DFT results

According to DFT-HSE06, monoclinic ordered CdSiAs1.5P0.5 (C2, no. 5) has a HSE06 hole complexity factor of 1.1, a HSE06 hole effective mass along the lightest direction of 0.18 m0, a HSE06 hole effective mass along the heaviest direction of 0.61 m0, a minimum vertical separation between the two highest valence bands near the VBM (HSE06) of 0.20 eV, an assured p-type complexity factor at the HSE06 level of 1.1 and an assured m*_DOS,h (HSE06) of 0.33 m0.
According to DFT-HSE06, trigonal ordered CdTe0.8S0.2 (P3m1, no. 156) has a HSE06 hole complexity factor of 1.1, a HSE06 hole effective mass along the lightest direction of 0.23 m0, a minimum vertical separation between the two highest valence bands near the VBM (HSE06) of 0.09 eV, an assured p-type complexity factor at the HSE06 level of 1.1 and an assured m*_DOS,h (HSE06) of 0.38 m0.
According to DFT-HSE06, orthorhombic KGaSb4 (Pnma, no. 62) has a HSE06 hole complexity factor of 1.2, a HSE06 hole effective mass along the lightest direction of 0.21 m0, a HSE06 hole effective mass along the heaviest direction of 0.78 m0, a minimum vertical separation between the two highest valence bands near the VBM (HSE06) of 0.08 eV, an assured p-type complexity factor at the HSE06 level of 1.2 and an assured m*_DOS,h (HSE06) of 0.45 m0.
According to DFT-HSE06, rhombohedral K4BeP2 (R-3m, no. 166) has a HSE06 hole complexity factor of 6.4, a HSE06 hole effective mass along the lightest direction of 3.27 m0, a HSE06 hole effective mass along the heaviest direction of 21.26 m0, a minimum vertical separation between the two highest valence bands near the VBM (HSE06) of 0.03 eV, an assured p-type complexity factor at the HSE06 level of 2.3 and an assured m*_DOS,h (HSE06) of 9.33 m0.